We ran r²SCAN on orthorhombic Na2ZnS2 (#72) and found that its ρ is 2.79 g/cm³, its signed distance to the hull of all other phases (positive above) is 10 meV per atom and its cohesive energy is 3.08 eV atom⁻¹.
We ran r²SCAN on monoclinic Ni7CuSb2 (#12) and found that its ρ is 9.73 g/cm³, its cohesive energy is 4.19 eV atom⁻¹ and its electronic density of states at the Fermi level N(E_F) is 0.674 per eV per atom.
We ran rev-vdW-DF2 on rhombohedral Tl2SrXeS2 (#166) and found that its ρ is 5.39 g/cm³ and its signed distance to the hull of all other phases (positive above) is 18 meV per atom.
When rhombohedral Pu2Ni3Al (#166) is calculated with r²SCAN, the ρ is 12.14 g/cm³, the signed distance to the hull of all other phases (positive above) is 34 meV per atom, the cohesive energy is 4.39 eV atom⁻¹ and the electronic density of states at the Fermi level N(E_F) is 1.13 per eV per atom.
When hexagonal CsAs4O6F (#191) is calculated with vdW-DF3-opt2, the ρ is 4.02 g/cm³ and the signed distance to the hull of all other phases (positive above) is 52 meV per atom.
When orthorhombic EuPdCd (#62) is calculated with r²SCAN, the ρ is 8.80 g/cm³, the signed distance to the hull of all other phases (positive above) is -28 meV per atom, the cohesive energy is 3.10 eV atom⁻¹ and the electronic density of states at the Fermi level N(E_F) is 0.59 per eV per atom.
We ran r2SCAN+rVV10 on orthorhombic LaPdBi (#59) and found that its ρ is 9.20 g/cm³, its signed distance to the hull of all other phases (positive above) is 65 meV per atom, its cohesive energy is 4.77 eV atom⁻¹ and its electronic density of states at the Fermi level N(E_F) is 0.13 per eV per atom.
When cubic Pd8H (#216) is calculated with r²SCAN, the ρ is 11.44 g/cm³, the cohesive energy is 3.91 eV atom⁻¹ and the electronic density of states at the Fermi level N(E_F) is 1.329 per eV per atom.